DFT results

Task: estimate the r2SCAN+U result for the (101) tetragonal Ag₂BiNi₂V₃O₁₂ surface (#142).
Answer: surface energy 0.86 J/m2

Q: What does r2SCAN+rVV10 give for the (111) surface of Sc2CoNi (Fm-3m)?
A: The surface energy is 2.13 J/m2.

Q: What does r²SCAN give for the (201) surface of monoclinic yttrium zirconium nitride (YZr₅N₄) (#12)?
A: The surface energy is 2.03 J/m2.

Task: estimate the r²SCAN result for the (202̄1) surface of hexagonal rhenium osmium carbide (Re₂OsC) (#187).
Answer: surface energy 3.80 J/m2

Q: What does r²SCAN give for the (211) surface of cubic Ca₄Pd₃Ag intermetallic (#229)?
A: The surface energy is 0.78 J/m2.

Task: estimate the r2SCAN+rVV10 result for the (012) surface of monoclinic thallium iodide (TlI₂) (#14) (remark: perhaps lowered by a distortion).
Answer: surface energy 0.22 J/m2

Task: estimate the r²SCAN result for the (101̄1) rhombohedral Pb₆TeO₁₂ surface (#146) (remark: perhaps lowered by a distortion).
Answer: surface energy 0.52 J/m2

Task: estimate the r2SCAN+rVV10 result for the (001) surface of Na2SbBr5 (C2).
Answer: surface energy 0.14 J/m2

Task: estimate the r2SCAN+rVV10 result for the (0001) surface of hexagonal InSnBi intermetallic (#194).
Answer: surface energy 0.53 J/m2

Q: What does r2SCAN+rVV10 give for the (110) surface of BaPt3Zn2 (Cmcm)?
A: The surface energy is 1.10 J/m2.

Task: estimate the r2SCAN+rVV10 result for the (001) orthorhombic Cs₂TlSb₃As₄ surface (#19).
Answer: surface energy 0.22 J/m2

Q: What does r²SCAN give for the (010) surface of Sc7Ti2TaN10 (P2/m)?
A: The surface energy is 1.37 J/m2.